r²SCAN+rVV10 predicts that thortveitite-type indium disilicate has a calculated band gap of 3.6 eV.
HSE06 gives Ba12Ga3AlTe2O24 [Pm] a calculated band gap of 4.0 eV.
HSE06 predicts that Li2Cu2SiTe3Se [Pnma] has a calculated band gap of 1.6 eV.
r2SCAN predicts that ScHfVMo3C6 [P-6c2] has a calculated band gap of 0.0 eV.
HSE06 gives BaSr5O6 [C2/m] a calculated band gap of 4.4 eV.
HSE06 gives MgCd$_4$O$_5$ [I4/mmm, #139] a calculated band gap of 1.2 eV.
When PdSeS (PdS2 type) is measured, the band gap is 0.65 eV. HSE06 gives PdSeS [P212121] a calculated band gap of 0.8 eV.
HSE06 predicts that KGd$_3$O$_2$NI$_3$ [Fmmm, #69] has a calculated band gap of 3.1 eV.